Computed values

1. Pd<sub>2</sub>SnBi<sub>2</sub> [Pnnm]: r2SCAN+rVV10 volume 23.0 Å³ per atom
2. Hf<sub>2</sub>TlB<sub>3</sub> [R-3m]: a learned potential, on a structure that the potential relaxed and DFT didn't volume by a learned potential, on a structure that it relaxed and DFT didn't 13.03 Å³ per atom, formation energy by a learned potential, on a structure that it relaxed and DFT didn't -0.774 eV per atom, energy above rivals by a learned potential, on a structure that it relaxed and DFT didn't 45 meV per atom
3. NiInAlO4 [P2221]: r2SCAN+U formation energy -2.23 eV per atom
4. Ti2SnO6 [P63/mcm]: r2SCAN+rVV10 formation energy -2.76 eV per atom
5. Ag<sub>2</sub>MgO<sub>2</sub> [P-1]: r2SCAN+rVV10 density 6.59 g/cm³, energy above competing phases 54 meV/atom, cohesive energy 4.02 eV/atom, states at Fermi level 0.05 per eV per atom
6. Cd<sub>3</sub>Ni<sub>2</sub>SnO<sub>7</sub> [R-3m]: r2SCAN+U formation energy -0.91 eV per atom
7. In2SbAs [P3m1]: r2SCAN+rVV10 formation energy -0.24 eV per atom
8. YZrCo<sub>4</sub> [F-43m], double counting: fixed, bands: pbesol, kelvin: 600: PBEsol+DMFT at 600 K with a fixed double counting magnetic ions' share of the states at the poorer edge of the gap by DMFT, taken as 0 if there is no gap or a wide band sets it 0.00 %